DFT results

[the study of a defect in DD-RSH-CAM (with r²SCAN's lattice and size correction)] ordered ZnSe0.75S0.25 in P-43m, interstitial magnesium atom (Mg_i): depth of the deepest CTL from the closest band edge (DD-RSH-CAM functional) = 0.17 eV
[a hydrogen-like model (on r²SCAN's band mass)] GaInZnO4 in R3m, interstitial magnesium atom (Mg_i) (remark: a hydrogen-like estimate): depth of the deepest CTL from the closest band edge (DD-RSH-CAM functional) = 0.11 eV